DFT results

When Pt at a substitutional site (PtMo) in Mo (space group Im-3m) is calculated with r2SCAN + defect scattering theory, the dilute-limit defect resistivity per at.% is 6.96 μΩ cm per at.%.
When BiPh3 adsorbed on α-cristobalite SiO2(101) with 4.9 single silanols per nm² (coverage 0.61 per nm², intact) is calculated with HSE06-D3//r2SCAN+rVV10 (remark: the same calculation in r2SCAN+rVV10 missed its lab check), the adsorption energy (negative if bound) is -1.31 eV.
We ran PBEsol ΔSCF on HSE06 geometries on an O atom (bonded to 3 Al at 1.75 to 2.14 Å; 3.6 Å from the defect's centre; 1.2 Å into the amorphous Al2O3 from the interface) at interstitial H (charge -1; 0.5 Å into the amorphous Al2O3 from the interface) in a stack of amorphous Al2O3 on amorphous SiO2 (remark: atoms' shifts narrowly missed their lab check; one small model of the interface; includes a wider rearrangement of the stack) and found that its O 1s core-level shift with respect to the mean binding energy in the interior of a-Al2O3 without the defect is -0.65 eV, its initial-state contribution to the O 1s core-level shift relative to the mean line position inside defect-free amorphous Al2O3 is -0.62 eV and its core-hole relaxation contribution to the O 1s chemical shift vs. the defect-free a-Al2O3 interior average is -0.03 eV.
We ran scalar-relativistic ωB97M-V on an isolated pair of neutral Ta and Au atoms (lowest electronic state found, head-on collision, by centre-of-mass energy) (remark: not checked against measurements) and found that its apsis of the collision at 1000 eV is 0.770 angstrom and its apsis of the collision at 3000 eV is 0.584 angstrom.
When the Σ3 (112)[1-10] symmetric tilt grain boundary in diamond-cubic Ge is calculated with r2SCAN (remark: from thin grains and few k-points, so it can be tenths of an eV off), the highest occupied level relative to the bulk VBM is -0.30 eV and the lowest unoccupied level relative to the bulk conduction band minimum is 0.08 eV.
We ran r2SCAN+rVV10 on tetrakis(ethylmethylamido)hafnium adsorbed on a full inhibitor layer of bis(dimethylamino)dimethylsilane (bound by SiMe2(NMe2)2 → SiC4H12N* + C2H6N*; 1.3 per nm²) on clean W(110) surface (in-plane cell area 1.48 nm²) and found that its nearest molecule-to-inhibitor H-H distance is 2.12 angstrom, its vertical position of the precursor's Hf atom relative to the topmost non-hydrogen atom of the unperturbed layer, positive above is 3.5 angstrom and its total Bader charge of the adsorbed molecule is -0.01 e.
We ran r2SCAN on an O atom (bonded to 1 In, 1 Ga and 1 Zn; 3.59 Å from the defect) at interstitial H (charge -1; as H on metal; nearest metals In at 1.9 Å, In at 2.1 Å, In at 2.8 Å, In at 2.8 Å and Zn at 2.9 Å) in InGaZnO4 in a low-density amorphous state at 4.75 g/cm³ (remark: such values missed their lab check; a learned potential made the glass; the structure isn't a minimum in HSE06; usually not the lowest form at this charge) and found that its ¹⁷O quadrupole coupling constant (C_Q) is 3.92 MHz and its η_Q is 0.10.
When the reaction AlH2(CH3)* → AlH(CH3)* + H* on Al-terminated Al3Ta(110) is calculated with harmonic transition-state theory on r2SCAN+rVV10//rev-vdW-DF2 (remark: the same calculation in rev-vdW-DF2 missed its lab check on barriers), the log10 of the forward rate coefficient in s⁻¹ at 200 °C is 5.8, the log10 of the forward rate coefficient in s⁻¹ at 300 °C is 7.2, the log10 of the forward rate coefficient in s⁻¹ at 400 °C is 8.2 and the log10 of the reactive sticking coefficient at 300 °C is 0.0.